* cubic GaN doped with magnesium to a concentration of 10^16.7 cm⁻³ and grown at 1050 °C and anion share 1: HSE (33% exact exchange) acceptor energy level 0.351 eV
* gallium-doped Si–47% Ge alloy grown at 900 °C with a dopant concentration of 10^20.18 cm⁻³: HSE (25% exact exchange in Si, 33% in Ge) acceptor energy level 0.0318 eV
* ZnTe with 34% MgTe, doped with 10^20.7 cm⁻³ Na, grown at 1000 °C with anion share 1 and 10^−1 bar of hydrogen, annealed at 500 °C: VASP (PBEsol with hybrid band edges) acceptor energy level 0.104 eV
* GaSb, doped with 10^19.95 cm⁻³ Zn, grown at 700 °C with anion share 1: HSE (33% exact exchange) with PBEsol spin-orbit shift acceptor energy level 0.0106 eV
* cubic GaN doped with zinc to a concentration of 10^16 cm⁻³ and grown at 1000 °C and anion share 1: VASP (PBEsol with hybrid band edges) acceptor energy level 0.370 eV
* GeO2 doped to 10^15 cm⁻³ with indium, grown at 1050 °C in 10^0 bar of hydrogen with the anion chemical potential a fraction 1 of the way from the anion-poor to the anion-rich limit, and subsequently annealed at 750 °C: VASP (PBEsol with hybrid band edges) (remark: hydrogen from H2 or its compound with the anion, whichever gives it the lower chemical potential) acceptor energy level 0.112 eV
* InAs–47% GaAs solid solution with 10^18.6 cm⁻³ Zn doping, grown at 700 °C (anion share 0.8): HSE (33% exact exchange) with PBEsol spin-orbit shift acceptor energy level 0.0198 eV
* sodium-doped CuI with a dopant concentration of 10^16 cm⁻³, grown at 350 °C and anion share 0.69: HSE (33% exact exchange) with PBEsol spin-orbit shift acceptor energy level 0.150 eV